amorphous SiO2 with 4.1 OH per nm², dichlorobis(cyclopentadienyl)hafnium adsorbed on a full inhibitor layer of bis(dimethylamino)dimethylsilane (bound by SiMe2(NMe2)2 + H* → SiC4H12N* + C2H7N; 2.1 per nm²), 1.45 nm² cell
functional: optB88-vdW//r2SCAN+rVV10
remark: not checked against measurements; one patch of a glass that a learned potential made; the slab has a lower form
molecular adsorption energy (negative if bound): -1.16 eV

bare TiN(100) surface, SiH2I2 adsorbed on a full inhibitor layer of aniline (bound by aniline → C6H6N* + ½ H2; 4.5 per nm²), surface cell area 1.78 nm²
functional: r2SCAN+rVV10
remark: not checked against measurements
molecular adsorption energy (negative if bound): -0.36 eV

bare W(110), bis(tert-butylimido)bis(dimethylamido)molybdenum adsorbed on a full inhibitor layer of acetylacetone (enol) (bound by Hacac → C5H7O2* + ½ H2; 2.7 per nm²), less one molecule per cell,, 1.48 nm² cell
functional: r2SCAN+rVV10
remark: not checked against measurements; the inhibitors move aside, over an unknown barrier
molecular adsorption energy (negative if bound): -0.87 eV

amorphous Si$_{3}$N$_{4}$ with 4.3×10¹⁴ cm⁻² NH$_{2}$ and 4.3×10¹⁴ cm⁻² NH, MoO2Br2 adsorbed on a full inhibitor layer of acetylacetone (enol) (bound by Hacac + NH2* → C5H7O2* + NH3; 3.4 per nm²), surface cell area 1.16 nm²
functional: rev-vdW-DF2//r2SCAN+rVV10
remark: not checked against measurements; one patch of a glass that a learned potential made; the slab has a lower form
molecular adsorption energy (negative if bound): -0.82 eV

Ru (0001), bare, bis(cyclopentadienyl)ruthenium adsorbed on a full inhibitor layer of trimethoxy(propyl)silane (bound by Si(nPr)(OMe)3 → SiC6H15O3* + ½ H2; 1.9 per nm²), surface cell area 1.57 nm²
functional: rev-vdW-DF2//r2SCAN+rVV10
remark: not checked against measurements
molecular adsorption energy (negative if bound): -0.62 eV

non-crystalline HfO$_{2}$ with 6.7 surface OH groups per square nanometer, HfCl4 adsorbed on a full inhibitor layer of acetic acid (bound by AcOH + OH* → C2H3O2* + H2O; 6.7 per nm²), less one molecule per cell,, surface cell area 1.19 nm²
functional: optB88-vdW//r2SCAN+rVV10
remark: not checked against measurements; one patch of a glass that a learned potential made
molecular adsorption energy (negative if bound): -1.65 eV

non-crystalline Al$_{2}$O$_{3}$ with 7.2 surface OH groups per square nanometer, MoOCl4 adsorbed on a full inhibitor layer of aniline (bound by aniline + OH* → C6H6N* + H2O; 4.5 per nm²), surface cell area 1.11 nm²
functional: rev-vdW-DF2//r2SCAN+rVV10
remark: not checked against measurements; one patch of a glass that a learned potential made; the adsorbed precursor is ionized, so this holds only at about one per cell; the slab has a lower form
molecular adsorption energy (negative if bound): -0.67 eV

Mo (110), bare, 2,2,6,6-tetramethyl-3,5-heptanedione (enol) adsorbed, surface cell area 1.54 nm²
functional: r2SCAN+rVV10
molecular adsorption energy (negative if bound): -3.16 eV